First-principles data

At the r2SCAN meta-GGA level, CoMn2Te4 [C2/m] shows a G of 25.6 GPa, a Young modulus of 66.8 GPa, a Poisson's ratio σ of 0.30, a theoretical density of 6.83 g/cm^3, a bulk modulus of 56.9 GPa and a universal anisotropy index (5G_V/GR + KV/KR − 6) of 0.33.